SevenNet-l3i5 (machine-learned potential) run on LaInAl2O6 in R32 finished: formation energy per atom = -2.72 eV per atom
MGGAC run on Sc2Ni2O7 in #227 finished: hole eff. mass (directional harmonic avg.) = 1.308 m0
MACE-MPA-0 (machine-learned potential) run on BaCu2GeS4 in I-42m finished: formation energy per atom = -0.76 eV per atom
HSE06+D3(BJ) run on AsS in C2/c, at 3 GPa finished: theoretical VBM–CBM gap = 1.63 eV [measured: AsS (realgar, P21/c) at ambient pressure: band gap 2.5 eV]